DFT results

Crystal & Symmetry & System & Theory & Remark & Result & lab value \\
\hline
AlIn$_{3}$Ga$_{2}$P$_{2}$Sb$_{4}$ & No. 5 & - & DFT (r2SCAN) & - & average distance from In to its 4 nearest neighbors 2.699 Å; average distance from Al to its 4 nearest neighbors 2.544 Å & - \\
Ru$_{3}$Sb & No. 221 & neutral Ru-on-Sb antisite (Ru$_\text{Sb}$), Sb-rich environment, 32 atoms per supercell & DFT (r2SCAN) & - & formation energy E$_{f}$ -2.2 eV & - \\
Al$_{2}$NP(100) surface & No. 115 & 8.9 Å thin film & PBEsol+D3 & - & calculated electronic band gap 0.5 eV & - \\
rock-salt baria(110) surface & No. 225 & 9.9 Å thin film & PBE+D4 & - & ionisation energy 2.6 eV & BaO (Fm-3m): ionisation energy = 5 eV (photoemission threshold) \\
ordered NbAs$_{0.5}$P$_{0.5}$ & No. 8 & - & PET-MAD-S 1.6 (machine-learned potential) & - & ΔH$_{f}$ -0.9 eV atom⁻¹ & - \\
InGaPAs & I212121 & neutral Ga-on-P antisite, 32-atom cell, from the pure elements & MACE-MPA-0 (machine-learned potential) & - & formation energy E$_{f}$ 1.3 eV & - \\
nickel disilicide(11$\bar{2}$0) surface & No. 164 & 5.7 Å thin film & DFT (PBE) & doubtful: it includes the strain energy of another functional's geometry & surface formation energy 1.2 J m⁻² & - \\
ordered GaTe$_{0.25}$Se$_{0.5}$S$_{0.25}$ & No. 156 & - & HSE06@PBE & - & calculated widest DOS gap near the Fermi level E$_{F}$ 0.980 eV; calculated E$_{LUMO}$ − E$_{HOMO}$ 0.980 eV & - \\